First-principles data

Calculations on the gas-phase reaction Hf(CH3)2Cp2 + B(OH)(OSiH3)2 → Hf(OB(OSiH3)2)(CH3)Cp2 + CH4 (second reactant: a molecular model of boron's hydroxyl; surface modeled: silica) with transition-state theory with Eckart tunneling on r2SCAN-D4//ωB97X-D3(BJ) (remark: not checked against measurements) yield a log₁₀ of the rate coefficient in cm³ molecule⁻¹ s⁻¹ at 100 °C in the high-pressure limit of -19.8, a log₁₀ of the rate coefficient in cm³ molecule⁻¹ s⁻¹ at 200 °C in the high-pressure limit of -19.4, a log₁₀ of the rate coefficient in cm³ molecule⁻¹ s⁻¹ at 300 °C in the high-pressure limit of -19.0 and a log₁₀ of the rate coefficient in cm³ molecule⁻¹ s⁻¹ at 400 °C in the high-pressure limit of -18.8.
Calculations on an isolated pair of neutral I and Hf atoms (lowest electronic state found, relative to the separate atoms) with scalar-relativistic ωB97M-V (remark: not checked against measurements; lacks spin-orbit coupling, which matters here) yield a pair potential V(r) at r = 1.8 Å of 10.71 eV, a pair potential V(r) at r = 2 Å of 2.558 eV, a pair potential V(r) at r = 2.2 Å of -1.297 eV and a pair potential V(r) at r = 2.4 Å of -2.956 eV.
Calculations on C₂H₆* dissociation to C₂H₅* + H* on the Ti₅Si₃(0001) surface exposing both Si and Ti with optB88-vdW//rev-vdW-DF2 (remark: the same calculation in rev-vdW-DF2 missed its lab check; the program warned about an electronic state) yield a forward barrier Ea,fwd, referenced to the adsorbed reactant of 0.41 eV and a transition-state energy relative to the gas-phase reactant of 0.02 eV.
With LAK on r2SCAN geometries, we obtain for an O atom (bonded to 2 In and 1 Ga; 3.63 Å from the defect) at an O vacancy (charge 0; the missing O was bonded to 3 In; nearest metals In at 1.5 Å, In at 2.1 Å, In at 2.5 Å, Zn at 2.8 Å and Zn at 3.3 Å) in amorphous indium gallium zinc oxide with an atomic ratio of In:Ga:Zn = 4:2:3 (remark: such values missed their lab check; a learned potential made the glass) a ¹⁷O quadrupolar coupling constant C_Q of 4.63 MHz.
Calculations on a freestanding (111)-oriented HfO₂ thin film 2 cation layers thick, cut from the ferroelectric orthorhombic Pca2_1 phase (polar axis [001], clean surfaces, cell relaxed in plane, unrelaxed areas, surfaces named by the polarization before relaxation) with one-shot HSE06 on r2SCAN+rVV10 orbitals and geometries (remark: not checked against measurements) yield a total energy of the corresponding bulk phase relative to the bulk m-phase (P21/c) of 71.9 meV per cation.
With r2SCAN+rVV10, we obtain for a Pbcn TiO₂ (001) slab model (α-PbO₂ prototype, 10 cation layers, no substrate) (indices based on a 4.5 × 5.5 × 4.9 Å unit cell, bare surfaces) (remark: not checked against measurements) an interlayer spacing between cation layers 1 and 2 (numbered from the surface, averaged over both faces) of 2.365 angstrom, an interlayer spacing between cation layers 2 and 3 (numbered from the surface, averaged over both faces) of 2.492 angstrom, an interlayer spacing between cation layers 3 and 4 (numbered from the surface, averaged over both faces) of 2.420 angstrom, an interlayer spacing between cation layers 4 and 5 (numbered from the surface, averaged over both faces) of 2.455 angstrom and an interlayer spacing between cation layers 5 and 6 (numbered from the surface, averaged over both faces) of 2.432 angstrom.
Calculations on ethylenediamine-mediated hydrolysis of the Ge–Si linkage in the SiGe model compound Ge(SiH₃)(OH)₂-SiH₃ under aqueous conditions (microsolvated by 3 extra waters, 1 mol/L etchant, associative route) with ωB97M-V/SMD//B3LYP-D4 (remark: this method missed its lab check) yield an electronic energy ΔE of the product complex referenced to the free reactants of -66.8 kJ mol⁻¹.
Calculations on an O atom (bonded to 3 In and 1 Zn; 3.68 Å from the defect) at an O vacancy (charge +2; the missing O was bonded to 3 In and 1 Ga; nearest metals Ga at 2.1 Å, In at 2.4 Å, In at 2.4 Å, In at 2.6 Å and In at 3.1 Å) in InGaZnO₄ (amorphous, low density, 5.53 g/cm³) with r²SCAN (remark: such values missed their lab check; a learned potential made the glass) yield a ¹⁷O quadrupolar coupling constant C_Q of -0.94 MHz and an asymmetry parameter of the nuclear quadrupole interaction of 0.37.
Calculations on the reaction Rh(acac)(cod)* → Rh(CH3C(O)CHC(CH2)O)(cod)* + H* on Rh(111) precovered with 0.6 acac per nm² (1.57 nm² cell, acac: acetylacetonate, cod: 1,5-cyclooctadiene) with r2SCAN+rVV10//rev-vdW-DF2 (remark: the same calculation in rev-vdW-DF2 missed its lab check on clean surfaces' barriers; any barrier to entering the layer is left out; the slab's lower magnetic state isn't used) yield a transition-state energy relative to the gas-phase reactant of -2.96 eV.
Calculations on the gas-phase dissociation TiCpMe3 → TiCpMe2 + CH3 with B2GP-PLYP-D3(BJ)//ωB97X-D3(BJ) (remark: not checked against measurements) yield a bond strength (BDE, 0 K) of 2.47 eV.
With HSE, we obtain for the (P_Si–O_C) defect complex in 3C-SiC (ground-state structure at each charge state q) (remark: not checked against measurements) a hydrostatic strain-induced shift in formation energy for charge state q = +1 at ΔV/V = -1.5%, with EF at the valence band maximum of 8 meV, a hydrostatic strain-induced shift in formation energy for charge state q = +1 at ΔV/V = +1.5%, with EF at the valence band maximum of -10 meV, an E_f(ε) − E_f(0) for charge state q = +1 with EF at the VBM, biaxial strain ε = -2% in the (001) plane, most favorable orientation of 53 meV, an E_f(ε) − E_f(0) for charge state q = +1 with EF at the VBM, biaxial strain ε = +2% in the (001) plane, most favorable orientation of 104 meV, a strain-induced shift in formation energy for the lowest-energy defect orientation, uniaxial stress along [110], -1% strain, q = +1, EF = E_VBM of -16 meV and a strain-induced shift in formation energy for the lowest-energy defect orientation, uniaxial stress along [110], +1% strain, q = +1, EF = E_VBM of -60 meV.
Calculations on the gas-phase dissociative electron attachment e⁻ + TiF(OH)3 → TiF(OH)2⁻ + OH with B2GP-PLYP-D3(BJ)//ωB97X-D3(BJ) (remark: not checked against measurements) yield a thermochemical onset at 0 K of 4.20 eV.
With HSE06 on r2SCAN+rVV10 geometries, we obtain for a 5-layer stack of GaSe in AbbA BccB AbbA BccB AbbA stacking (sites lettered from the bottom, anions in capitals) (remark: not checked against measurements) a calculated electronic band gap of 2.0 eV.
Calculations on [Co(C₃H₆NO₂)(H₂O)₄]+ (solvent: water) (octahedral, quartet, ligand bound by 1 amine N and 1 carboxyl O; ligand, in any protonation state: β-alaninate) with ωB97M-V/SMD//B3LYP-D4 with no outer waters yield an E_HOMO of -9.458 eV, an ε_LUMO (orbital may be diffuse) of 0.528 eV, a ΔG_solv (implicit solvent) of -399.4 kJ mol⁻¹ and an electric dipole moment μ (centre-of-mass origin) of 15.63 D.
With r2SCAN+rVV10, we obtain for the reaction SiH2(g) → SiH2* (addition to dangling bonds; the Si atom bridges the two sites) at two neighbouring atoms of a step's edge (bare Si and bare Si) on Si(001)-(2×1) with SB steps lacking rebonded edge atoms and H passivation away from the reaction site (4.73 nm² surface cell) (remark: not checked against measurements; a structure isn't fully relaxed) a product energy referenced to the separated reactants of -3.97 eV.
With r²SCAN, we obtain for an O atom (bonded to 3 In and 1 Ga; 2.60 Å from the defect) at interstitial H (charge +1; as a hydroxyl; nearest metals Ga at 2.4 Å, In at 2.5 Å, Ga at 2.5 Å, In at 2.6 Å and In at 3.3 Å) in amorphous In-Ga-O with In:Ga = 3:1 (remark: such values missed their lab check; a learned potential made the glass) a ¹⁷O quadrupolar coupling constant C_Q of 2.23 MHz and an asymmetry parameter of the nuclear quadrupole interaction of 0.13.
With r2SCAN+rVV10, we obtain for MoF6 adsorbed on TiN(111) terminated by a full O overlayer where the next N plane would sit, with one H per three O (0.93 nm² supercell) (remark: includes a rearrangement of the surface) a closest approach of the molecule's F to any surface Ti atom of 2.01 angstrom, a closest approach of the molecule's F to any surface H atom of 1.77 angstrom, a percentage elongation of the most stretched Mo-F bond of the adsorbate of 16 % and an adsorbate net charge from Bader analysis of -1.41 e.
Calculations on TiO₂ (rutile phase, 8-f.u. supercell, 1 Ti replaced with Zr) (epitaxial (110) film fully strained on MoO₂, monoclinic Cm phase) with HSE06 on r2SCAN+rVV10 geometries (remark: not checked against measurements; for one orientation of the dopants) yield a calculated electronic band gap of 3.7 eV.
Calculations on Ru(PhEt)(chd) adsorbed on Ru(10-11) (PhEt: ethylbenzene, chd: 1,3-cyclohexadiene) with optB88-vdW//rev-vdW-DF2 (remark: the same calculation in rev-vdW-DF2 missed its lab check) yield an adsorption energy E_ads (negative = bound) of -2.11 eV and a formation energy relative to Ru(s), CH₄(g) and H₂(g) of 12.70 eV.
With ωB97X-D3(BJ), we obtain for the transition state of the gas-phase reaction CoCp2 + Si(OH)(NH2)3 → Co(OSi(NH2)3)Cp + CpH (quartet path; second reactant: a molecular model of a silanol on nitride; surface modeled: silicon nitride) (remark: another of the model's groups binds in the highest saddle, which may lie too low) a length of the breaking Co–C bond of 2.50 angstrom, a MBO(Co–C) for the breaking bond of 0.55, a length of the breaking H–O bond of 1.32 angstrom, a MBO(H–O) for the breaking bond of 0.30, an interatomic distance R(Co-O) of the incipient bond of 2.10 angstrom and a Mayer bond order (MBO) of the Co–O bond being formed of 0.40.
With r2SCAN+rVV10, we obtain for MoCl₅ on W(110) bearing a (2×1) half layer of O at threefold sites (undissociated, 0.88 molecules/nm²) (remark: at best metastable, as a reacted form is lower in r2SCAN+rVV10) a minimum Cl-W distance between adsorbate Cl and surface W of 2.52 angstrom and a largest change in Mo-Cl bond length on adsorption of 0.364 angstrom.
Calculations on the dissociative (e,2e) reaction of gas-phase ZrCl₄(C₂H₄) leading to neutral ZrCl₃(C₂H₄) and the Cl⁺ ion with PBE0-D3(BJ)//ωB97X-D3(BJ) (remark: not checked against measurements) yield a thermochemical onset at 0 K of 16.84 eV.
With r²SCAN, we obtain for an H atom (neighbours Zn at 1.77 Å (which has 4 O), Zn at 1.81 Å (5 O), Zn at 1.94 Å (4 O); nearest O at 2.25 and 2.30 Å) with the most spin in its sphere at interstitial H (charge 0; as H on metal; nearest metals Zn at 1.8 Å, Zn at 1.8 Å, Zn at 1.9 Å, Zn at 2.8 Å and In at 3.2 Å) in amorphous In-Zn-O with In:Zn = 1:2 (remark: a learned potential made the glass; this form is never the stable one in HSE06) a s-projected atomic spin population (PAW sphere) of 0.187 electrons.
With r²SCAN, we obtain for sphalerite-structure AlN:(Ca,Hf) with 16.7 at.% Ca and 16.7 at.% Hf relative to all cations (unstressed, disorder represented by a single Al₃₂Ca₈Hf₈N₄₈ quasirandom cell) (remark: not checked against measurements) an a of 4.604 angstrom.